DFT results

1. amorphous SiO2 with 4.1 OH/nm², pentanenitrile adsorbed, 1.45 nm² cell, gas at 10 Pa: transition-state theory on r2SCAN+rVV10 (remark: not checked against measurements; one patch of a glass that a learned potential made; the slab has a lower form) log10 of the equilibrium site occupancy (fraction of sites) by the intact molecule at 250 °C, neglecting reactions -2.8
2. a-Si3N4 surface bearing 4.3 NH2 groups and 4.3 NH groups per nm², (2,4-dimethylpentadienyl)(ethylcyclopentadienyl)ruthenium adsorbed on a full inhibitor layer of acetylacetone (enol) (bound by Hacac + NH2* → C5H7O2* + NH3; 3.4 per nm²), less one molecule per cell,, 1.16 nm² cell, gas at 10 Pa: transition-state theory on r2SCAN+rVV10 (remark: not checked against measurements; crowded by its periodic images; one patch of a glass that a learned potential made; the slab has a lower form; with estimated vibrations) log10 of the equilibrium site occupancy (fraction of sites) by the intact molecule at 250 °C, neglecting reactions -7.0
3. clean W(110) surface, bis(cyclopentadienyl)dimethylhafnium adsorbed on a full inhibitor layer of (dimethylamino)trimethylsilane (bound by SiMe3(NMe2) → SiC5H14N* + ½ H2; 2.0 per nm²), 1.48 nm² cell, gas at 10 Pa: transition-state theory on optB88-vdW//r2SCAN+rVV10 (remark: not checked against measurements; with estimated vibrations) log10 of the equilibrium site occupancy (fraction of sites) by the intact molecule at 250 °C, neglecting reactions -6.9